| formula | symmetry | case | method | remark | result | experiment |
|---|---|---|---|---|---|---|
| rutile-type SiO2(100) slab | - | t_film = 12.7 Å | r2SCAN | - | surface formation energy 1.33 J/m² | SiO2 (amorphous): mean surface energy 0.259 J/m² (296 K, heat of solution) |
| GaScO3 | R32 | - | PBEsol | - | cell volume per atom 10.7 Å³ per atom | - |
| In2Ga4Se3S3 | Cm | - | PBE+D3(BJ) | - | cell volume per atom 24.6 Å³ per atom | - |
| PtNiSi2(100) slab | Pmn21 | t_film = 5.2 Å | r2SCAN | - | average nearest-neighbour interatomic distance 2.285 Å; film thickness (nucleus to nucleus) 3.368 Å; minimum interatomic distance 2.225 Å | - |
| Cr3Si | Pm-3n | Ga substituting for Si, 1 in 8 | PET-OMat-S (machine-learned potential) | - | substitutional energy 1.33 eV | - |
| LaSc3N4 | Cmmm | Vac_{Sc}⁰ defect (site 2 of 2), 32-atom supercell, elemental reference states | MACE-MPA-0+D3(BJ) (machine-learned potential) | - | formation enthalpy 9.30 eV | - |
| Na3I2Br(11-20) slab | P-6m2 | t_film = 4.3 Å | PET-OMat-S (machine-learned potential) | - | surface formation energy 0.09 J/m² | - |
| CoB | - | film, in (100) orientation,, ≈8 Å thick, Co → Ni substitution at the outermost Co sites | PBE | - | DOS within ~0.2 eV of E_F 0.446 states/eV per atom | - |
| ordered Si0.125Ge0.875 | P-43m | - | LDA | - | cell volume per atom 21.5 Å³ per atom | - |
| NbAs2(100) slab | C2/m | t_film = 12.2 Å | SevenNet-l3i5 (machine-learned potential) | - | surface formation energy 1.29 J/m² | - |
| LiGaGe(11-20) slab | P63mc | t_film = 10.5 Å | LDA | - | VBM depth below vacuum 4.22 eV | - |
| GeTi3O8 | C222 | N_{O} defect (site 1 of 3), 4.17% N substitution | PBEsol | - | net spin magnetization integrated over the cell 1 μB; largest on-site spin moment 0.497 μB | - |
| brucite H2MgO2 | P-3m1 | Vac_{Mg}⁰ defect, 45-atom supercell | LDA | - | net spin magnetization integrated over the cell 2 μB; largest on-site spin moment 0.191 μB | - |
| LaAlO3 | Imma | Vac_{La}⁰ defect, 40-atom supercell | PBEsol | doubtful: the moment doesn't fit the electron count, so bands are partly filled on this k-mesh | net spin magnetization integrated over the cell 0.818 μB; largest on-site spin moment 0.038 μB | - |
| BaFe2PAs | I4mm | K substituting for Ba, 1 in 5 | PET-OMAD-S (machine-learned potential) | - | substitutional energy 1.48 eV | - |
| MgZnSSe(11-20) slab | P3m1 | t_film = 6.1 Å | HSEsol | - | VBM depth below vacuum 6.73 eV | - |
| SrHf5(110) slab | P2/m | t_film = 5.6 Å | r2SCAN | - | vacuum work function 2.63 eV | - |
| Ge2SbGaTe5 | P3m1 | Hg_{Sb} defect, 1 in every 4 substituted | rev-vdW-DF2 | - | substitutional energy 0.37 eV | - |
| GaAlNAs(11-20) slab | R3m | t_film = 7.1 Å | MACE-MPA-0 (machine-learned potential) | - | surface formation energy 0.31 J/m² | - |
| Fe3Pt6Ni2Ag | C2/m | - | PBE | - | theoretical VBM–CBM gap 0.00 eV | - |
| In5AlGa2Te8 | C2 | - | r2SCAN | - | cell volume per atom 31.8 Å³ per atom | - |
| HfTiO4 | Pmc21 | Nb substituting for Ti, 1 in 4 | PBEsol | - | substitutional energy 1.61 eV | - |
| L10 NiFe(110) slab | - | t_film = 3.6 Å | vdW-DF2 | doubtful: it includes the strain energy of another functional's geometry | surface formation energy 2.09 J/m² | - |
| ordered Ge1.5Si1.5N4 | Pm | - | r2SCAN | doubtful: it includes the strain energy of another functional's geometry | E_f -0.71 eV per atom | - |
| luzonite Al0.25Ga0.75As | P-43m | - | GFN1-xTB (tight binding) | - | maximum zone-centre phonon frequency ω_max of the modelled cell 313.4 cm⁻¹; E_mix (ref. GaAs and AlAs, both F-43m) -22.88 meV/atom | - |
| ordered TaAs0.5P0.5(010) slab | Imm2 | t_film = 3.4 Å | PW91 | doubtful: the gap is so narrow that the bands may be crossed or inverted | theoretical VBM–CBM gap 0.08 eV | - |
| TiVGe2Si2 | F222 | - | PBEsol | - | DOS within ~0.2 eV of E_F 0.366 states/eV per atom | - |
| ordered AlP0.5As0.5(11-20) slab | R3m | t_film = 15.8 Å | HSEsol | - | VBM depth below vacuum 5.98 eV | - |
| PdIr(10-11) slab | R-3m | t_film = 4.7 Å | PBE | - | DOS within ~0.2 eV of E_F 1.397 states/eV per atom | - |
| zinc-blende SiGe | F-43m | - | HSE06@PBE | - | theoretical direct gap E_g,dir 2.047 eV | - |
| WMo2(001) slab | Fmmm | t_film = 19.9 Å | PBE | doubtful: it includes the strain energy of another functional's geometry | surface formation energy 2.84 J/m² | - |
| AlOCl | Pmmn | nanosheet, 2 layers thick | r2SCAN+D3(BJ) | - | VBM depth below vacuum 8.22 eV | - |